With rVV10, we obtain for C3H3BrN2S3 (P21/m, no. 11) (-1.5% (001) biaxial strain) a harmonic mean of the directional hole effective masses of 2.369 mₑ, an energy relative to the unstrained structure of 0.792 meV/atom and an average in-plane stress (tensile positive) of -0.554 GPa.
Calculations on SnC2N4 (Pn-3m) with WC (remark: doubtful) yield a harmonic mean of the directional hole effective masses of 1.652 mₑ.
With r²SCAN, we obtain for Ga7N2P5 (I-4m2, no. 119) (uniaxial [001] strain of +2.25%) a harmonic mean of the directional hole effective masses of 0.211 mₑ, an energy relative to the unstrained structure of 3.189 meV/atom and an axial stress under uniaxial loading (tensile positive) of 2.640 GPa.
With revTPSS, we obtain for Ge2TeS3 (C2, no. 5) (uniaxial [010] strain of -1%) (remark: doubtful) a harmonic mean of the directional hole effective masses of 0.680 mₑ.
Calculations on CdLuCsSe3 (Cmcm, no. 63) with r²SCAN yield a harmonic mean of the directional hole effective masses of 0.521 mₑ.
Calculations on SnGeSi4N8 (Pm, no. 6) with optB88-vdW yield a harmonic mean of the directional hole effective masses of 1.289 mₑ.
Calculations on LiBr (P63mc, no. 186) (3 GPa) with GLLB-SC yield a harmonic mean of the directional hole effective masses of 1.049 mₑ.
Calculations on vacancy-ordered double perovskite Rb2SeBr6 (Fm-3m) (at 8 GPa) with mTASK yield a harmonic mean of the directional hole effective masses of 1.270 mₑ.
With GGA-PBEsol, we obtain for KCsH2I4 (I422, no. 97) a harmonic mean of the directional hole effective masses of 0.812 mₑ, a Hill shear modulus of 3.63 GPa, an aggregate Young's modulus Y (VRH) of 9.67 GPa, a C11 of 14.99 GPa and a C12 of 12.20 GPa.
With HISS, we obtain for ThNa2Sb2 (P-3m1, no. 164) (sheared by +0.75% between the [1-100] and [11-20] axes) a harmonic mean of the directional hole effective masses of 0.309 mₑ.
With r²SCAN, we obtain for GaInF6 (R-3, no. 148) (remark: doubtful) a harmonic mean of the directional hole effective masses of 3.157 mₑ.
Calculations on PbSnCs2Se6 (P1, no. 1) (+1% (001) biaxial strain) with GGA-PBEsol yield a harmonic mean of the directional hole effective masses of 1.655 mₑ, an energy relative to the unstrained structure of 0.393 meV/atom and an average in-plane stress (tensile positive) of 0.194 GPa.
With GGA-PBEsol, we obtain for Lu2O3 (R-3c, no. 167) a harmonic mean of the directional hole effective masses of 1.385 mₑ.
With r²SCAN+D3(BJ), we obtain for Sc2Si4O11 (P-1, no. 2) (uniaxial [100] strain of +1.6%) (remark: doubtful) a harmonic mean of the directional hole effective masses of 5.830 mₑ.
Calculations on C4H9N5 (C2/c) (-1.5% biaxial strain in the (001) plane) with SG4 (remark: doubtful) yield a harmonic mean of the directional hole effective masses of 3.394 mₑ.
Calculations on CdSiO3 (P21/c, no. 14) (uniaxial [010] strain of +1%) with r²SCAN (remark: doubtful) yield a harmonic mean of the directional hole effective masses of 3.272 mₑ.